DFT results

Q: What does r²SCAN+rVV10 give for rock-salt LuBi (Fm-3m)?
A: The formation enthalpy is -0.93 eV/atom.

Q: What does GW (G₀W₀@r²SCAN) give for PtSiS (P2_13) (start: r²SCAN)?
A: The computed electronic band gap is 2.00 eV.

Task: estimate the r²SCAN, with a core hole result for the zinc hafnium selenide ZnHf4Se8 (F-43m) (element: Hf).
Answer: mean Hf 4f7/2 core-level binding energy from core-hole calculations 15.60 eV and maximum Hf 4f7/2 BE difference between sites 0.00 eV

Q: What does G0W0 with spin-orbit coupling give for the potassium tin oxide K2Sn2O3 (I2_13)?
A: The computed electronic band gap is 2.37 eV.

Q: What does GGA-PBEsol give for Li16Cu5Al11 (F-43m)?
A: The K0 is 56 GPa.

Q: What does r²SCAN+rVV10 give for a (4 0 -3) slab of Pb3SnGe4Te8 (Cm)?
A: The specific surface energy is 0.38 J m⁻².

Q: What does phonons alone in r²SCAN, at 300 K give for the strontium copper germanide SrCu9Ge4 (I4/mcm)?
A: The electronic mean free path ℓ at T = 300 K calculated with r²SCAN is 15.1 nm.

Task: estimate the r²SCAN result for TaFeCoBe (F-43m).
Answer: K0 236 GPa

Q: What does r²SCAN give for SrMnSbO6 (P312)?
A: The mean atomic volume is 13.6 Å³ per atom.

Q: What does Boltzmann equation in r²SCAN+U give for the potassium cobalt manganese oxide KCoMn2O6 (P-31m) (temperature: 300)?
A: The mean phonon Γ/ω (r2SCAN+U, 300 K) is 0.7 % and the κC/(κP + κC) at T = 300 K (r2SCAN+U phonon BTE) is 0.81 %.

Q: What does HSE give for the platinum sulfide PtS (P4_2/m)?
A: The computed min. direct gap is 1.36 eV.
In the lab, PtS (P42/mmc) shows a band gap of 0.64 eV (thermal gap).

Q: What does r²SCAN give for scheelite-type HfSiO4 (I4_1/a)?
A: The frequency of the lowest-lying optical mode is 151 cm⁻¹ and the wavenumber span over which the real part of the dielectric function ε1 is negative, within 770 to 1250 cm⁻¹ is 55 cm⁻¹.

Task: estimate the phonons alone in r²SCAN, at 300 K result for CsTi6Ge2Si4Te6 (Fmmm).
Answer: electronic mean free path ℓ at T = 300 K calculated with r²SCAN 12.4 nm

Q: What does r²SCAN give for a (0 1 1) slab of La3RuN4S (Pnma)?
A: The ionization energy is 3.19 eV.

Task: estimate the r²SCAN result for Be12BC5 (P-3m1).
Answer: K0 195 GPa

Q: What does r²SCAN+rVV10 give for BaMgSnBi intermetallic (I4/mmm)?
A: The width of the hyperbolic energy window is 0.98 eV, the C* is 8, the perceptual lightness L* is 63, the color coordinate a* is 0.00, the b* component in CIE L*a*b* color space is -8 and the smallest principal plasma frequency ħω_p is 0.30 eV.

Task: estimate the r²SCAN result for the (210) surface of HfSnS3 (P21/c).
Answer: specific surface energy 0.23 J m⁻²

Q: What does Boltzmann equation in PET-MAD, on a structure that the potential relaxed and DFT didn't give for Al2SiO5 (P-1) (temperature: 600)?
A: The directionally averaged lattice contribution to the thermal conductivity at 600 K (MLFF + BTE) is 9.80 W/m·K, the κL along the highest-κL direction (BTE, MLIP, 600 K) is 11.05 W/m·K, the LTC in the most thermally resistive direction at 600 K from the phonon Boltzmann equation with MLIP force constants is 8.92 W/m·K, the lattice thermal conductivity anisotropy ratio κ_max/κ_min at 600 K (BTE, machine-learned potential) is 1.24, the κL,avg (600 K, isotopically pure, BTE, MLIP) is 9.81 W/m·K and the MLIP-predicted mean relative line width of the phonon modes at 600 K from the Peierls-Boltzmann equation is 1.98 %.

Task: estimate the r²SCAN result for π-SnSe.
Answer: computed band gap volume deformation potential 0.02 eV, dE_g/dP -0.8 meV per GPa and computed change in the minimum direct gap per unit volumetric strain 0.00 eV

Q: What does r²SCAN give for the lithium tantalum telluride Li3TaTe4 (I-42m)?
A: The K0 is 20 GPa.

Q: What does r²SCAN give for the tantalum beryllium gallium carbide Ta3Be2GaC (F-43m)?
A: The rigidity modulus is 149 GPa and the Young's modulus of elasticity is 358 GPa.

Q: What does AMSET without the carriers' screening of phonons (r²SCAN's bands fitted to HSE06's, with spin-orbit coupling) give for IrZnGa2 intermetallic (P4_2nm) (temperature: 600, bands: hse06, carriers: holes, doping: 19)?
A: The p-type Seebeck coefficient S (10¹⁹ cm⁻³, 600 K, AMSET) is 319 uV/K, the AMSET-calculated p-type power factor maximized over carrier concentration at 600 K is 18.9 μW/(cm K²), the maximum p-type power factor along the best axis at 600 K from AMSET is 33.1 μW/(cm K²), the thermoelectric power factor (PF) anisotropy ratio, best/worst axis, with hole doping optimized for the best axis (AMSET, T = 600 K) is 2.8 and the maximum p-type thermoelectric figure of merit at 600 K (assumed κL) is 0.75.

Q: What does HSE give for Ba4Zr(PO4)4 (R-3m)?
A: The computed min. direct gap is 4.98 eV.

Task: estimate the r²SCAN result for Zr2Mo3Ge4 (P21/c).
Answer: net spin moment 0.00 μ_B/atom